Computed values

GGA-PBEsol run on TaZn3 (P4/mmm) finished: N(E) within ~0.4 eV of EF = 0.264 states/eV per atom
LDA run on V2GaC (P63/mmc), Ga-site Ir, 12.5% Ir doping finished: N(E) within ~0.4 eV of EF = 0.535 states/eV per atom
GGA-PBEsol run on palladium silicide (P31m), Pd-site As (4-fold site), 1-in-18 replacement finished: N(E) within ~0.4 eV of EF = 0.221 states/eV per atom
AM05 run on L12 PdCu3 (Pm-3m), Pd-site Bi, 1-in-8 replacement finished: N(E) within ~0.4 eV of EF = 0.316 states/eV per atom
HSE12 run on Ti4N3 (I4/mmm) finished: N(E) within ~0.4 eV of EF = 0.365 states/eV per atom
HSE03 run on pentaniobium trisilicide (Fmmm), Nb-site Mn (4-fold site), 1-in-20 replacement finished: N(E) within ~0.4 eV of EF = 0.334 states/eV per atom, degree of spin polarisation around EF = 12.14 %, total magnetization of the cell = 3.175 μ_B, maximum local spin moment = 3.620 μ_B
vdW-DF2 run on Nb2Fe3Co (R-3m), Fe-site Ru, 1-in-12 replacement finished: N(E) within ~0.4 eV of EF = 1.286 states/eV per atom, degree of spin polarisation around EF = -0.26 %, total magnetization of the cell = 11.89 μ_B, maximum local spin moment = 1.245 μ_B
HSE run on B2 VRu, vanadium-site Rh, 1-in-16 replacement finished: N(E) within ~0.4 eV of EF = 0.656 states/eV per atom
GGA-PBEsol run on VW (Pm-3m), neutral W vacancy, calculated in a cell of 32 atoms finished: N(E) within ~0.4 eV of EF = 0.900 states/eV per atom
GGA-PBEsol run on Mg2Sc3Hf (P4/mmm), Mg-site Cu, 1-in-8 replacement finished: N(E) within ~0.4 eV of EF = 1.112 states/eV per atom
GGA-PBEsol run on NpAl2 (Fd-3m), neutral antisite Np on the Al sublattice, calculated in a cell of 24 atoms finished: N(E) within ~0.4 eV of EF = 1.790 states/eV per atom, degree of spin polarisation around EF = 41.13 %, total magnetization of the cell = 26.18 μ_B, maximum local spin moment = 3.582 μ_B
r²SCAN run on Sc2Rh5B2Ge (P4/mbm) finished: N(E) within ~0.4 eV of EF = 0.247 states/eV per atom
GGA-PBEsol run on SrAgSi (I-4m2), Pd substituting for Ag, 1 in 10 finished: N(E) within ~0.4 eV of EF = 0.543 states/eV per atom
HISS run on Sr3ZnN (Pm-3m), neutral N vacancy, calculated in a cell of 35 atoms finished: N(E) within ~0.4 eV of EF = 0.577 states/eV per atom
HSE run on aluminum (I4/mmm), vanadium on a lattice site, 1-in-36 replacement finished: N(E) within ~0.4 eV of EF = 0.362 states/eV per atom
BLYP run on YScSn (P4/nmm), neutral Sc-on-Sn antisite, 24-atom cell finished: N(E) within ~0.4 eV of EF = 1.153 states/eV per atom
HSEsol run on AuInSb (P3m1) finished: N(E) within ~0.4 eV of EF = 0.447 states/eV per atom
LDA run on ScPd4As2 (P42/mnm) finished: N(E) within ~0.4 eV of EF = 0.587 states/eV per atom
r²SCAN run on NbWS3Se (P3m1), S-site Bi (site 2 of 6), 1-in-24 replacement (remark: doubtful: the cell may not be fully relaxed) finished: N(E) within ~0.4 eV of EF = 0.439 states/eV per atom
LDA run on NaZnSb (P4/nmm), neutral Na vacancy, under -1.5% of biaxial strain in the (001) plane, 24-atom cell finished: N(E) within ~0.4 eV of EF = 0.177 states/eV per atom
r²SCAN run on Y2CoNi3As4 (C222), As-site Sn (site 3 of 3), 1-in-12 replacement finished: N(E) within ~0.4 eV of EF = 0.348 states/eV per atom, degree of spin polarisation around EF = 1.60 %, total magnetization of the cell = 4.116 μ_B, maximum local spin moment = 1.386 μ_B
r²SCAN run on Mg8YZn4 (I4/mmm) finished: N(E) within ~0.4 eV of EF = 0.323 states/eV per atom
r2SCAN+D3(BJ)-ATM run on TiGa6 (P63/mmc) finished: N(E) within ~0.4 eV of EF = 0.370 states/eV per atom
rMS-RPBEl run on BaAuSbSe3 (P21/m) finished: N(E) within ~0.4 eV of EF = 0.108 states/eV per atom
r²SCAN run on PtCu6 (I4/mmm), neutral C at an interstitial site, calculated in a cell of 35 atoms finished: N(E) within ~0.4 eV of EF = 0.288 states/eV per atom
GGA-PBEsol run on RuCoCu2 (P4/mmm) finished: N(E) within ~0.4 eV of EF = 1.176 states/eV per atom, degree of spin polarisation around EF = -34.32 %, maximum local spin moment = 1.729 μ_B
GGA-PBEsol run on Ca2Mg3Zn (R-3m), Zn-site In, 1-in-4 replacement finished: N(E) within ~0.4 eV of EF = 0.642 states/eV per atom
LDA run on RuZn3 (I4/mmm) finished: N(E) within ~0.4 eV of EF = 0.438 states/eV per atom
optB86b-vdW run on Fe2NiGa (F-43m), neutral Fe-on-Ga antisite, 32-atom cell finished: N(E) within ~0.4 eV of EF = 0.747 states/eV per atom, degree of spin polarisation around EF = -30.39 %, total magnetization of the cell = 41.28 μ_B, maximum local spin moment = 2.675 μ_B
r²SCAN run on Cr2AlC (R-3m) finished: N(E) within ~0.4 eV of EF = 0.649 states/eV per atom, degree of spin polarisation around EF = -24.82 %, maximum local spin moment = 0.939 μ_B
HSE06+D3(BJ) run on TaMoS3Te (P2/m), Mo-site W, 1-in-4 replacement (remark: doubtful: the cells may differ in a second way, such as a distortion that only some of them made, so their differences needn't come from the stated change) finished: N(E) within ~0.4 eV of EF = 0.267 states/eV per atom
GGA-PBEsol run on Ta3Si2 (P4/mbm), neutral O at an interstitial site, calculated in a cell of 30 atoms finished: N(E) within ~0.4 eV of EF = 0.519 states/eV per atom